Simulation summary

Hf2GaBi3 intermetallic (P-4m2, no. 115), -4.5% biaxial strain in the (001) plane
functional: DFT (PBEsol)
cell volume per atom: 22.1 A^3/atom

P1 Se2 (C2, no. 5)
functional: HSE06+D3(BJ)
remark: without LO-TO splitting
highest Γ-point phonon frequency: 412 cm-1

Al2 In1 P2 Sb1 (Cm, no. 8)
functional: DFT (r2SCAN)
unit-cell edge length a: 13.59 Å
length of lattice vector b: 4.130 Å
lattice constant c: 5.848 Å
crystallographic density D_x: 3.932 g/cc
average nearest-neighbor distance ⟨d_NN⟩: 2.445 Å
conventional unit cell angle β: 114.9 degrees

lithium sodium copper oxide LiNa2CuO2 (I4/mmm, no. 139)
functional: hybrid DFT (HSE06)
theoretical E_gap: 3.35 eV

Sr2Au intermetallic (Fm-3m, no. 225), on the lattice of Sr2Ir
functional: DFT (LDA)
DOS near E_F (about ±0.2 eV): 0.842 states/eV per atom
average Fermi velocity: 4.751 10⁵ m/s

CsAcSeTe (R3m), -0.8% uniaxial strain along [0001]
functional: hybrid DFT (HSE06)
lowest optical phonon frequency at Γ (imaginary shown as negative): 47.05 cm-1

Ge2 Si1 (P3m1, no. 156), -2.25% biaxial strain in the (0001) plane
functional: DFT (r2SCAN)
unit-cell edge length a: 3.861 Å
lattice constant c: 9.750 Å
crystallographic density D_x: 4.572 g/cc
average nearest-neighbor distance ⟨d_NN⟩: 2.381 Å
shortest bond length from Si to its first coordination sphere: 2.373 Å
distance from silicon to the furthest atom in its first coordination sphere: 2.398 Å

Al1 As1 Ga6 Sb6 (Imm2, no. 44), +1% uniaxial strain along [100]
functional: PET-OMAD-S (machine-learned potential)
cell volume per atom: 27.8 A^3/atom